First-principles data

Formula  Space group  Case  Theory  Result  observed
Cr2SrLi2Se5  P1, triclinic  -  r²SCAN  formation energy -1.3 eV/atom  -
Sn5Co2  C2/c, monoclinic  -  r²SCAN  shear modulus 32 GPa; Young's modulus 85 GPa  -
CaPd2O6Se  Pnma, orthorhombic  -  r²SCAN  magnetic moment 0.0 μB/atom  -
GaTiN  Pmmn  no spin  r²SCAN  formation energy -1.2 eV/atom  -
MnScB4  Pbam, orthorhombic  -  r²SCAN  bulk modulus 219 GPa  -
chromium monosilicide (CrSi)  Cmcm, orthorhombic  -  r²SCAN  formation energy -0.1 eV/atom  CrSi (P213): formation enthalpy = -0.276 eV/atom (298 K, Knudsen effusion mass spectrometry)
Ga2YLaO6  C2, monoclinic  -  r²SCAN  density 5.91 g/cm³; energy above competing phases 14 meV/atom; cohesive energy 6.07 eV/atom  -
Be3Zr2ScSi3  P-62m, hexagonal  -  r²SCAN  formation energy -0.7 eV/atom  -
BaCr2RuO6  Ama2  -  r2SCAN+U  magnetic moment 0.4 μB/atom  -
Ba2OTe  P4/nmm, tetragonal  -  r²SCAN  formation energy -2.5 eV/atom  -
MoCu2O6  P42/mnm, tetragonal  -  r²SCAN  volume 10 Å³/atom  -
RbBC8  P-62m, hexagonal  -  r²SCAN  bulk modulus 89 GPa  -
Th2FeRuC2H2  Pmmm  -  r²SCAN  shear modulus 76 GPa; Young's modulus 198 GPa  -
WBO4  Amm2, orthorhombic  -  r2SCAN+U  formation energy -2.2 eV/atom  -
SnF4  I4/mmm  -  r²SCAN  shear modulus 41 GPa; Young's modulus 98 GPa  -
PdCuTe3  P4/nmm, tetragonal  -  r2SCAN+rVV10  magnetic moment 0.0 μB/atom  -
YC  C2/m  -  r2SCAN+rVV10  density 5.01 g/cm³; energy above competing phases 33 meV/atom; cohesive energy 6.47 eV/atom; states at Fermi level 0.31 per eV per atom  -
zinc-blende aluminum phosphide  F-43m, cubic  -  r2SCAN+rVV10  shear modulus 51 GPa; Young's modulus 129 GPa  -
Ru2AuAgSe5  P21/c, monoclinic  -  r2SCAN+rVV10  magnetic moment 0.0 μB/atom  -
IrBa2NaO6  Fm-3m, cubic  -  r²SCAN  formation energy -2.0 eV/atom  -
Zn5Te3Se2  C2, monoclinic  -  r2SCAN+rVV10  theoretical band gap 1.7 eV  -
IrScS3  C2/m, monoclinic  -  r2SCAN+rVV10  density 5.88 g/cm³; cohesive energy 5.50 eV/atom  -
Nb5Mg3Ca  P3m1, trigonal  -  r²SCAN  formation energy 0.4 eV/atom  -
PtMnO3  R3c, rhombohedral  -  r2SCAN+U  weak magnetisation μ0M 10.2 mT  -